formula & space group & system & theory & result \\
\hline
trigonal AlGaPSb & P3m1 & - & PBEsol & bulk modulus B 62 GPa \\
tetragonal CdCoRuV & P4mm & - & r2SCAN & ΔE$_{f}$ -0.01 eV per atom \\
In4Al2P3Sb2As & R3 & -2.25% biaxial strain in the (10-10) plane & PBEsol & elastic strain energy 9.151 meV/atom; average in-plane stress (tensile positive) -2.398 GPa \\
Sc2FeCo3 & R-3m & - & PBEsol+SOC & electronic DOS in a window of about ±0.2 eV centered on the Fermi energy 1.072 states/eV per atom; largest local magnetic moment (spin contribution) 2.151 μ_B; highest atom-resolved orbital moment m$_{L}$ in absolute value 0.071 μ_B \\
rhombohedral InOSc$_{2}$ & R$\bar{3}$m & - & SCAN & electronic DOS in a window of about ±0.2 eV centered on the Fermi energy 0.300 states/eV per atom; Fermi-surface average of v$_{F}$ 5.051 10⁵ m/s \\
tetragonal Ni$_{2}$PtTa & P4/mmm & - & r²SCAN+SOC & electronic DOS in a window of about ±0.2 eV centered on the Fermi energy 1.175 states/eV per atom \\
Cu2Ga4S6IBr & P1 & at 6 GPa & HSE06 & calculated E$_{g}$ 2.41 eV \\
YTaN2O & Ima2 & - & HLE17 & electron effective mass 0.48 mₑ \\